First-principles data

formula; space group; case; method; remark; segregation energy per Sb atom from the bulk to the relaxed fracture surface (negative for an embrittler) [eV]; relative change in relaxed work of separation with respect to the pure crystal [%]
Cu; Fm-3m, cubic; cleavage through a sheet of Sb on Cu sites in the (100) plane, 3.92 Sb per nm² or 1 per 4 primitive cells of the plane, neutral cell, cut between atomic planes 1.79 Å apart; RPBE on rescaled r2SCAN geometries; the same calculation in r2SCAN missed its lab check; -1.52; -36.2